We ran r2SCAN+rVV10 on a reconstructed alpha-cristobalite SiO2(101) slab with NH2, 1.2 HCl per nm² adsorbed (1.63 nm² cell) (remark: the surface is metastable, as it has a lower form) and found that its mean Bader charge before modification of surface Si bonded to 1 Cl of the added atoms is 3.33 e, its q_Si from Bader analysis, averaged over surface Si with 1 bonded added Cl, after modification is 3.30 e, its average initial length of the Si–O back bonds left unbroken by the modification, for surface Si atoms that bond to 1 added Cl is 1.621 Å and its average length of the unbroken Si–O back bonds after surface modification, for surface Si atoms with 1 added Cl attached is 1.604 Å.
When S-covered (7.7 per nm²) rearranged C54-TiSi2(001), starting from the bare surface (1.57 nm² cell) is calculated with r2SCAN+rVV10 (remark: a rebuilt layer, which a real surface needn't reach), the mean Bader charge before modification of surface Ti bonded to 2 S of the added atoms is 1.25 e, the q_Ti from Bader analysis, averaged over surface Ti with 2 bonded added S, after modification is 1.32 e, the mean interatomic distance prior to modification along the retained back-bonds to Si and Ti neighbours, for surface Ti later bound to 2 newly introduced S is 2.615 Å and the modified-surface average length of uncleaved back bonds to silicon and titanium, for surface titanium bound to 2 of the introduced sulfur atoms is 2.690 Å.
We ran r2SCAN+rVV10 on W(110), with half a layer of O in threefold hollows (2×1), after adsorbing 10.6 Cl per nm² (1.13 nm² cell) (remark: a rebuilt layer, which a real surface needn't reach) and found that its mean Bader charge before modification of surface W bonded to 1 Cl of the added atoms is 0.57 e, its q_W from Bader analysis, averaged over surface W with 1 bonded added Cl, after modification is 0.78 e, its mean interatomic distance prior to modification along the retained back-bonds to O and W neighbours, for surface W later bound to 1 newly introduced Cl is 2.592 Å and its modified-surface average length of uncleaved back bonds to oxygen and tungsten, for surface tungsten bound to 1 of the introduced chlorine atoms is 2.575 Å.
When the initially bare (111) surface of Cu2O after replacing 2.4 O per nm² with 2 Cl each (1.24 nm² cell) is calculated with r2SCAN+rVV10 (remark: a rebuilt layer, which a real surface needn't reach), the ⟨q_Bader⟩ before modification, lifted surface Cu bonded to 3 added Cl is 0.65 e, the average Bader charge after modification on lifted surface Cu bonded to 3 added Cl is 0.58 e, the average length of the intact Cu–Cu back bonds before surface modification, for a lifted surface Cu that binds 3 added Cl is 2.379 Å and the ⟨d_Cu–Cu⟩ of intact back bonds on the modified surface (lifted surface Cu bearing 3 added Cl) is 2.523 Å.